{"compound": "monoclinic gallium(III) oxide", "system": "Ge-vacancy pair (GeGa–VGa), charge 0, spin 1, on the Ga site with 4 O at a mean 1.84 Å and the Ga site with 4 O at a mean 1.84 Å, about C2h symmetry, nucleus: Ga with 4 O at 1.83 to 1.88 Å, 3.25 Å from the atom with the most spin, mean of 4 alike", "method": "PBEsol on HSE06 geometries", "remark": "the isotropic part lacks core polarization", "Fermi contact term for ⁶⁹Ga [MHz]": -2.48, "anisotropic part (A∥ − a_iso)/2 of the ⁶⁹Ga hyperfine interaction [MHz]": 0.19}
{"compound": "wurtzite GaN", "space_group": "P63mc", "system": "vacancy of Ga next to a vacancy of N, charge -1, spin 1/2, about C1 symmetry, nucleus: Ga with 4 N at 1.92 to 1.96 Å, 1.92 Å from the atom with the most spin, the higher in isotropic coupling's size of 2 such", "method": "r2SCAN on HSE06 geometries", "remark": "the isotropic part lacks core polarization; in a test radical the isotropic part was over 25% off the all-electron value", "Fermi contact term for ⁶⁹Ga [MHz]": -101, "anisotropic part (A∥ − a_iso)/2 of the ⁶⁹Ga hyperfine interaction [MHz]": 0.95}
{"compound": "InGaZnO4 (IGZO)", "space_group": "P2/m", "system": "vacancy-H pair (V_In–H_i), Ga and Zn ordered in rows, charge -1, spin 1/2, on the In site with 6 O at a mean 2.19 Å, about Cs symmetry, nucleus: Ga with 5 O at 1.87 to 2.20 Å, 4.63 Å from the atom with the most spin, mean of 2 alike", "method": "PBEsol on HSE06 geometries", "remark": "the isotropic part lacks core polarization", "Fermi contact term for ⁶⁹Ga [MHz]": -9.19, "anisotropic part (A∥ − a_iso)/2 of the ⁶⁹Ga hyperfine interaction [MHz]": 0.45}